crystal  space group  system  method  remark  result
aqueous equilibrium [CdF3(H2O)2]⁻ + F⁻ ⇌ [CdF4]²⁻ + 2 H2O  -  -  r2SCAN-D4/SMD//B3LYP-D4 with no outer waters  the same calculation in ωB97M-V/SMD missed its lab check; the method's mean absolute error on like measurements is 8.8 log units  log10 of the binding constant at 25 °C 8.0
CH3CHCH* → CH3CCH* + H* on the Si-terminated CoSi2(111) surface  -  -  optB88-vdW//rev-vdW-DF2  not checked against measurements  reaction energy (each species adsorbed separately) -0.06 eV
freestanding 1T-PtSe2 monolayer with one Ni adatom  -  -  rev-vdW-DF2  such values missed their lab check  transition level above valence band (0/-1) 1.49 eV; transition level below conduction band (0/-1) -0.18 eV; transition level relative to the vacuum level (0/-1) -4.38 eV
hydroxylated monoclinic HfO2(-111), with 2.3 terminal OH, 2.3 bridging OH and 2.3 H2O per nm²  -  etch step *Hf + *OH + HF(g) → *Hf-F + H2O(g) (HF turning OH into H2O), 1.31 nm² cell  transition-state theory on r2SCAN+rVV10  not checked against measurements; the products lie above the transition state  log10 of the rate constant of crossing the barrier in s⁻¹ (from the adsorbed state, 25 °C) 11.1; log10 of the rate constant of crossing the barrier in s⁻¹ (from the adsorbed state, 250 °C) 11.6; log10 of the rate constant of crossing the barrier in s⁻¹ (from the adsorbed state, 600 °C) 11.9
gas-phase reaction cyclo[C(CH(CH3)2)CH2CH2C(CH3)CHCH] → cyclo[C(C(CH3)2)CH2CHC(CH3)CHCH] + H2  -  -  transition-state theory on ωB97M(2)//PBE0-D3(BJ) with Lindemann falloff  the same calculation in ωB97M-V missed its lab check on main-group rates  log10 of the rate constant in s⁻¹ (300 °C, in 100 Pa of N2) -28.4
the reactant complex of the gas-phase protolysis AlF3 + HCOOH → Al(HCOO)F2 + HF  -  singlet  r2SCAN-D4//ωB97X-D3(BJ)  not checked against measurements  enthalpy at 298 K relative to the separated reactants -167.7 kJ/mol
cation-codoped polar orthorhombic ZrO2 containing La (6.25% of cation sites) and Mo (3.12% of cation sites)  -  cell and ions relaxed to zero stress, single Zr29La2MoO64 SQS cell  r2SCAN  not checked against measurements  lattice constant a 5.341 Å; lattice constant b 5.117 Å; lattice constant c 5.138 Å
amorphous ternary oxide containing indium and zinc in a mole ratio of 2 to 1  -  O atom (bonded to 3 In at 2.05 to 2.13 Å), no defects, quench #1  LAK on r2SCAN geometries  such values missed their lab check; a learned potential made the glass  quadrupole coupling C_Q of ¹⁷O 5.15 MHz
isolated neutral O–Cs diatomic system  -  lowest state identified, atoms colliding head-on, vs. initial relative kinetic energy  scalar-relativistic r2SCAN  not checked against measurements  distance of closest approach (at 1000 eV) 0.4767 Å; distance of closest approach (at 3000 eV) 0.3107 Å
InGaZnO4 in a low-density amorphous state at 5.53 g/cm³  -  O atom (bonded to 1 In and 2 Ga; 3.54 Å from the defect) at an O vacancy (charge +2; the missing O was bonded to 1 Ga and 2 Zn; nearest metals Zn at 2.3 Å, Ga at 2.3 Å, Ga at 3.0 Å, Zn at 3.2 Å and Ga at 3.8 Å)  r2SCAN  such values missed their lab check; a learned potential made the glass; includes a lasting rearrangement of the glass  quadrupole coupling C_Q of ¹⁷O 5.05 MHz; field-gradient asymmetry η 0.14
amorphous 1:1:2 indium-gallium-zinc oxide  -  Ga atom (with a share of the trapped electrons; neighbours O at 1.86, 1.92 and 1.95 Å; nearest metal Zn at 2.41 Å; 3.28 Å from the defect) at interstitial H (charge -1; as a hydroxyl; nearest metals Zn at 2.3 Å, Zn at 2.3 Å, Ga at 2.5 Å, Ga at 2.8 Å and In at 3.0 Å)  r2SCAN ΔSCF  not checked against measurements; a learned potential made the glass; metals trap two of the electrons, and in HSE06 such forms are almost never as stable as charge +1; without the cell's charged background, about 0.2 eV higher per unit of positive charge  core-level Ga 2p binding-energy shift (relative to its element's mean in the defect-free film) -0.51 eV
gas-phase electron-impact dissociative ionization TiF3(NH3) + e⁻ → F⁺ + TiF2(NH3) + 2e⁻  -  -  PBE0-D3(BJ)//ωB97X-D3(BJ)  not checked against measurements  thermochemical threshold energy at 0 K 23.39 eV
gas-phase dissociation iPr-amd⁻ → CH3CHNC(CH3)NCH(CH3)2⁻ + CH3  -  parent molecule: the neutral radical of the N,N'-diisopropylacetamidinato ligand  ωB97M-V//ωB97X-D3(BJ)  not checked against measurements  dissociation energy at 0 K 2.99 eV
the reaction CH2CH* → CH2* + CH* on N-terminated ε-TaN(10-11)  -  -  r2SCAN+rVV10//rev-vdW-DF2  not checked against measurements  reaction energy (each species adsorbed separately) -0.57 eV
10-cation-layer free-standing (0001) slab of hexagonal wurtzite AlN (P63mc)  -  uncovered surfaces  r2SCAN+rVV10  not checked against measurements; unsure, as the film's gap is nearly or fully closed in r2SCAN+rVV10  vacuum level at the polarization's positive face minus that at its negative face -2.38 eV
non-crystalline HfSiO4  -  one H2O molecule, lowest-energy site in one cell, centered 2.01 Å from the nearest atom of the pristine glass, shortest contact H–O 1.41 Å  r2SCAN on r2SCAN+rVV10 geometries  not checked against measurements; a learned potential made the glass; bonds of the glass change; for the intact gas, which may also react with the glass  solution energy (from the free gas, negative if bound) -1.13 eV
Nb2B3  Cmcm  r2SCAN structure, axes c < a < b  r2SCAN+SOC  -  ballistic conductance per area (across the (001) plane) 0.805 ×10¹⁵ S/m²; ballistic conductance per area (across the (100) plane) 0.709 ×10¹⁵ S/m²; ballistic conductance per area (across the (010) plane) 0.555 ×10¹⁵ S/m²; ballistic conductance per area (across the (110) plane) 0.706 ×10¹⁵ S/m²; ballistic conductance per area (across the (101) plane) 0.731 ×10¹⁵ S/m²; ballistic conductance per area (across the (011) plane) 0.803 ×10¹⁵ S/m²
dissociation of adsorbed cyclo[CH(O)CH2CH2CHCHCH2CH2CH] into cyclo[CCH2CH2CHCH(O)CH2CH2CH]* and H* on Ir(211)  -  -  optB88-vdW//rev-vdW-DF2  not checked against measurements  reaction energy (each species adsorbed separately) -0.59 eV
diamond cubic Si  -  Na_i–Pt_Si complex, total spin moment of 1 μB in the +2 charge state and 0 μB in the +1 charge state  HSE06  the spin is unsure; the pair isn't bound at some charges; one charge would lose its carrier to a band; the carrier changes its orbital on the way; such barriers missed their lab check, and real ones can be far lower  classical capture barrier from the configuration-coordinate curves (hole capture at charge +1) 0.04 eV; Marcus capture barrier (hole capture at charge +1) 0.04 eV
[VO(C6H5O2)(OH)(H2O)2]⁺ cation in water  -  distorted octahedral, singlet, ligand bound by 1 phenolic O and 1 phenolic OH, protonated at coordinated phenolic O; ligand, in any protonation state: catecholate  ωB97M-V/SMD//B3LYP-D4 with no outer waters  -  intrinsic atomic orbital charge on V 1.47 e; intrinsic atomic orbital charge on the catecholate ligand -0.22 e; intrinsic atomic orbital charge on the hydroxide ligand -0.29 e; mean intrinsic atomic orbital charge per water ligand 0.21 e; intrinsic atomic orbital charge on the oxo ligand -0.37 e; intrinsic atomic orbital charge on the most positive H 0.452 e
the reaction Ti(CH3CH(CH3)O)3* → Ti(CH3CH(CH3)O)2* + CH3CH(CH3)O* on Al-terminated γ-TiAl(110)  -  -  r2SCAN+rVV10//rev-vdW-DF2  this method puts whole depositions too far uphill; the energy of spin polarization is rev-vdW-DF2's; the slab's lower magnetic state isn't used  reaction energy (each species adsorbed separately) 0.53 eV
O-vacancy defect near the interface between SiO2 and Si(001)  -  0.0 Å into the Si from interface 1, total charge 0, reaction: Si-Si + H2 → Si-H + H-Si  RPBE  one path at one site in one model; the reactants have a lower arrangement; the products have a lower arrangement; not checked against measurements  reaction energy (final less initial state) -0.12 eV
atomic H adsorbed on Al-terminated θ-CuAl2(001) precovered with 2.2 acac per nm²  -  1.83 nm² cell, acac: acetylacetonate  rev-vdW-DF2  this method missed its lab check on clean surfaces; the layer has a lower arrangement that the search missed  formation energy (against H2(g)) -0.29 eV
one Sn atom on free-standing monolayer h-BN with a divacancy  -  -  r2SCAN+rVV10  this method missed its lab check  binding energy (at its deepest site, against the free atom, positive if bound) 6.85 eV; energy relative to the free atom (at the transition state for passing through) -5.57 eV; energy relative to bulk Sn (at its deepest site) -3.46 eV; energy relative to bulk Sn (at the transition state for passing through) -2.18 eV; energy relative to an adatom on the pristine sheet (at its deepest site) -6.29 eV; energy relative to an adatom on the pristine sheet (at the transition state for passing through) -5.02 eV